crystal & case & method & remark & result \\
\hline
short-circuited Mo(110)/ZrO$_2$(001)/Mo(110) capacitor with a polar Pca2_1 film & 8 cation planes thick, bcc Mo strained to fit the film, abrupt single-domain model, polarization counted from cubic fluorite, with 1/2 N added for each outermost cation at its top interface, polarized away from the top interface & RPBE on r2SCAN+rVV10 geometries & not checked against measurements; includes any change in the interface's reconstruction & ΔE vs. the stoichiometric interface (ref. N$_2$, 0 K, uncorrected) -1.38 eV per N added \\
α-cristobalite SiO$_2$(101) surface with 4.9 single silanol groups per nm² & band of the O-H stretch of weakly hydrogen-bonded OH bonded to Si (one mode per cell) at the reacting site before the step O-SiH2I* + H2O → O-SiH2(OH)* + HI (earlier: SiH2I2 binds at O-H and loses I as HI), 1.6 nm² cell & rev-vdW-DF2 & such values missed their lab check in r2SCAN+rVV10 & harmonic frequency 3542 1/cm \\
fluorine-passivated α-Al$_2$O$_3$(0001) with 10.2 fluorine atoms per nm² & reaction Al(OH)2* + F* → Al vacancy + AlF(OH)2(g) at a top Al atom (originally bonded to 3 F and 3 O), in a rebuilt form of the surface, 1.37 nm² cell & rev-vdW-DF2//r2SCAN+rVV10 & not checked against measurements; the surface has many rebuilt forms, and lower ones may exist & ΔE$_{des}$ of the etch product 5.08 eV \\
amorphous In-Ga oxide (In:Ga = 2:1) & In atom (bonded to 6 O; 2.67 Å from the defect) at interstitial H (charge -1; as a hydroxyl; nearest metals Ga at 2.6 Å, In at 2.7 Å, In at 2.7 Å, In at 2.8 Å and Ga at 3.0 Å) & r²SCAN & such values missed their lab check, which had only other elements; a learned potential made the glass; it may ionize in a larger cell; metals trap two of the electrons, and in HSE06 such forms are almost never as stable as charge +1 & ¹¹⁵In quadrupole coupling C_Q (eQV_zz/h) -193 MHz; quadrupole asymmetry parameter η 0.58 \\
gas-phase dissociation Fe(CO)4(NMe3) → Fe(CO)3(NMe3) + CO & - & B2GP-PLYP-D3(BJ)//ωB97X-D3(BJ) & not checked against measurements; the double hybrid and the other functionals disagree; spin-contaminated & BDE at 0 K 3.12 eV \\
zinc blende SiGe & cadmium at the silicon position, an ordered alloy, charge -1, spin 1/2, about Cs symmetry, nucleus: Cd with 4 Ge at 2.51 to 2.63 Å, part of the defect, 2.63 Å from the atom with the most spin & PBEsol on HSE06 geometries & sensitive to the k-mesh & Voronoi spin population of the atom 0.076 electrons \\
the reaction Co(tmeda)Cl2* + Si* → Co(tmeda)Cl* + SiCl* on Si-terminated CoSi2(111) precovered with 16.1 Si per nm² & 1.49 nm² cell, tmeda: tetramethylethylenediamine & RPBE//rev-vdW-DF2 & the barrier may be too low, as DFT didn't follow the whole path; the clean surface was searched harder than the layer; only an estimate, as no saddle converged; a reactant or product has no intact minimum; it binds differently on the clean surface & transition-state destabilisation relative to the clean surface, both energies referenced to the gas (positive = less stable) 0.89 eV \\
GaAs (gallium(III) arsenide) & bismuth at the gallium position, net spin 1 μB at charge +1 and 0 μB at charge 0 & HISS & such values missed their lab check & 0 K emission peak width (FWHM) for capture of a CBM electron by the +1 charge state 0.12 eV; 0 K emission peak width (FWHM) for capture of a VBM hole by the 0 charge state 0.12 eV \\